Simulation summary

Fe2NiPt3 [No. 65] by DFT (r2SCAN) -> (ρλ)_max (worst transport axis) 13.0 ×10⁻¹⁶ Ω m², transport spin polarisation 71 %
Sr2Au3ZnIn4 [No. 115] by DFT (r2SCAN) -> (ρλ)_max (worst transport axis) 19.8 ×10⁻¹⁶ Ω m²
Ti2Cu3Si [No. 194] by DFT (r2SCAN) -> (ρλ)_max (worst transport axis) 19.8 ×10⁻¹⁶ Ω m², transport spin polarisation -11 %
La2Au2Ga [No. 127] by DFT (r2SCAN) -> (ρλ)_max (worst transport axis) 19.6 ×10⁻¹⁶ Ω m²
Ag12Zn3Ga [No. 123] by DFT (r2SCAN) -> (ρλ)_max (worst transport axis) 11.2 ×10⁻¹⁶ Ω m²
KBaHg4 [No. 44] by DFT (r2SCAN) -> (ρλ)_max (worst transport axis) 24.3 ×10⁻¹⁶ Ω m²
Zn2Sn [Cmcm] by DFT (r2SCAN) -> (ρλ)_max (worst transport axis) 10.9 ×10⁻¹⁶ Ω m²
Ba2Pt7In12 [No. 174] by DFT (r2SCAN) -> (ρλ)_max (worst transport axis) 44.9 ×10⁻¹⁶ Ω m²
ScGa6Al [No. 123] by DFT (r2SCAN) -> (ρλ)_max (worst transport axis) 10.5 ×10⁻¹⁶ Ω m²
Er3Ru2Ge3 [No. 63] by DFT (r2SCAN) -> (ρλ)_max (worst transport axis) 50.0 ×10⁻¹⁶ Ω m²
Sr3Mg6Zn5 [No. 59] by DFT (r2SCAN) -> (ρλ)_max (worst transport axis) 38.3 ×10⁻¹⁶ Ω m²
Zr3Co [No. 62] by DFT (r2SCAN) -> (ρλ)_max (worst transport axis) 22.2 ×10⁻¹⁶ Ω m²
CrRhO4 [No. 109] by r²SCAN+U -> (ρλ)_max (worst transport axis) 40.9 ×10⁻¹⁶ Ω m², transport spin polarisation 100 %
TaW2 [No. 164] by DFT (r2SCAN) -> (ρλ)_max (worst transport axis) 9.63 ×10⁻¹⁶ Ω m²
CoNi2Pt [No. 123] by DFT (r2SCAN) -> (ρλ)_max (worst transport axis) 6.95 ×10⁻¹⁶ Ω m², transport spin polarisation 42 %
Y2Ni3IrGe4 [P-4m2] by DFT (r2SCAN) -> (ρλ)_max (worst transport axis) 27.3 ×10⁻¹⁶ Ω m²
SrRhGe [P4/nmm] by r²SCAN+rVV10 -> (ρλ)_max (worst transport axis) 23.9 ×10⁻¹⁶ Ω m²
CaNiAs [No. 109] by DFT (r2SCAN) -> (ρλ)_max (worst transport axis) 19.3 ×10⁻¹⁶ Ω m²
GaZr4S8 [No. 166] by r²SCAN+rVV10 -> (ρλ)_max (worst transport axis) 159 ×10⁻¹⁶ Ω m²
La4IrCu3 [No. 25] by DFT (r2SCAN) -> (ρλ)_max (worst transport axis) 26.5 ×10⁻¹⁶ Ω m², transport spin polarisation -10 %
HfZrTiNiPd3As4 [No. 6] by DFT (r2SCAN) -> (ρλ)_max (worst transport axis) 343 ×10⁻¹⁶ Ω m²
La3IrPt [No. 12] by DFT (r2SCAN) -> (ρλ)_max (worst transport axis) 30.6 ×10⁻¹⁶ Ω m²
Co4RhIr [No. 71] by DFT (r2SCAN) -> (ρλ)_max (worst transport axis) 11.7 ×10⁻¹⁶ Ω m², transport spin polarisation 18 %
PdPt3 [No. 65] by DFT (r2SCAN) -> (ρλ)_max (worst transport axis) 4.80 ×10⁻¹⁶ Ω m², transport spin polarisation -6 %